First-principles data

1. Pd6Ag5Zn (Cmmm): DFT (r2SCAN) D(EF) 0.39 per eV per atom
2. Ag3GaAl2 intermetallic (#59): DFT (r2SCAN) ΔHf -0.02 eV/atom
3. Ni2Ga intermetallic (#194): DFT (r2SCAN) Im ε_inter at ħω = 0.5 eV 61, Im ε_inter at ħω = 0.75 eV 77, Im ε_inter at ħω = 1 eV 45, Im ε_inter at ħω = 1.25 eV 28, Im ε_inter at ħω = 1.5 eV 20, Im ε_inter at ħω = 2 eV 11
4. barium copper bismuth arsenide (BaCuBiAs) (#129): r2SCAN+rVV10 barium 5p occupation number per atom 6.0, occupied Ba 5p band center relative to the Fermi level -13.44 eV, copper 3d occupation number per atom 9.7, occupied Cu 3d band center relative to the Fermi level -2.91 eV, bismuth 6s occupation number per atom 1.8, occupied Bi 6s band center relative to the Fermi level -10.62 eV
5. lanthanum hydride oxide (#129): r2SCAN shifted to the HSE06 gap refractive index for 589 nm light polarised normal to the c axis 2.12, c-axis refractive index at 589 nm 2.10
6. Bi4 Ca8 H2 O1 (#139): r2SCAN+rVV10 electron effective mass mn* (density of states) 1.2 m_e, effective DOS Nc (T = 300 K) 3.5e+19 cm^-3, energy separation between the two lowest conduction bands 0.00 eV, mh* 0.40 m_e, hole density-of-states effective mass 0.55 m_e, valence-band effective DOS at 300 K 1e+19 cm^-3
7. gallium(III) fluoride (#204): DFT (r2SCAN) EFG tensor eigenvalue Vzz for Ga -0.078 ×10²¹ V/m², Ga quadrupolar asymmetry parameter ηQ 0.00, abs(CQ) for Ga 0.324 MHz, highest Ga NQR frequency 0.162 MHz, EFG tensor eigenvalue Vzz for F 15.3 ×10²¹ V/m², F quadrupolar asymmetry parameter ηQ 0.14
8. cesium bismuth chloride (CsBi2Cl7) (#65): r2SCAN+rVV10 shifted to the HSE06 gap RI (long-wavelength limit) 2.09, electronic dielectric constant 4.37, refractive index at a wavelength of 589 nm 2.23, optical anisotropy Δn in the long-wavelength limit 0.097, Δn(589 nm) 0.203, constringence 8.5
9. ruthenium aluminum germanide (Ru4Al3Ge) (#47): DFT (r2SCAN) ρ × λ (worst axis) 8.33 ×10⁻¹⁶ Ω m²
10. Ti12TaSn3 intermetallic (#47): DFT (r2SCAN) net spin magnetisation including spin-orbit coupling 5.45 μB per formula unit
11. MgAu5Bi intermetallic (#123): DFT (r2SCAN) average Bader charge of Mg 1.66 e, average Bader charge of Au -0.45 e, average Bader charge of Bi 0.61 e
12. lanthanum thorium oxide (La2Th2O7) (#115): hybrid DFT (HSE06) calculated min. direct gap 4.25 eV, calculated band gap including spin-orbit coupling 4.16 eV, calculated spin-orbit-corrected direct band-gap energy 4.20 eV